First-principles data

- SrAl2As2 (space group P63/mmc), (11-20) surface, 8.0 Å film: r²SCAN+D3(BJ)-ATM valence band maximum below the vacuum level 3.58 eV
- NaLi2LaP2(11-20) surface (space group P-3m1), 6.4 Å thick layer: optB88-vdW computed direct gap Eg,dir 0.897 eV
- Ta2RuFe3(10-10) surface (space group P63/mmc), 8.2 Å thick layer: r2SCAN magnetic moment 1.24 Bohr magnetons per atom
- TaNb2Mo5 (space group Fmmm): MACE-MPA-0 (machine-learned potential) atomic volume 16.6 Å3/atom
- Cs4HClBr2 (space group P2/m), I-for-Cl substitution (I_{Cl}), 1-in-4 replacement: r²SCAN+D4 (remark: doubtful: it includes the strain energy of another functional's geometry) substitution energy 0.95 eV
- Y2HfIr3 (space group P4/mmm), neutral Ir vacancy (V_{Ir}) (12-fold site), relative to the pure elements, supercell of 24 atoms: r2SCAN ΔEf 1.47 eV
- BaPdGa(110) surface (space group P213), 9.6 Å thick layer: r²SCAN+SOC (remark: doubtful: it includes the strain energy of another functional's geometry) specific surface energy 0.69 J m⁻²
- wurtzite mercury(II) telluride (space group P63mc): r2SCAN length of lattice vector a 4.644 Å, lattice constant c 7.630 Å, crystallographic density Dx 7.648 g/cm³, average nearest-neighbor distance 2.848 Å, mean bond length at the Hg site for 4-fold coordination 2.850 Å; vs measured: HgTe (cubic, F-43m): density 8120 kg/m³
- MgSnBi2(110) surface (space group I-42d), 14.2 Å thick layer: HSE06 valence band maximum below the vacuum level 4.67 eV
- In2ZrCl6 (space group C2/m), (001) surface, 5.7 Å film: HSE06 valence band maximum below the vacuum level 7.13 eV
- Mn10FeCoNi8 (space group I4/m): PET-OMat-S (machine-learned potential) atomic volume 12.2 Å3/atom
- Mo6Cr7 (space group R-3m): PBEsol density of states within about 0.4 eV of the Fermi energy 1.126 states/eV per atom, Voigt–Reuss–Hill shear modulus 84.13 GPa, VRH Young's modulus 229.2 GPa, elastic stiffness coefficient c11 400.7 GPa, elastic stiffness coefficient c12 235.9 GPa, elastic stiffness coefficient c13 195.6 GPa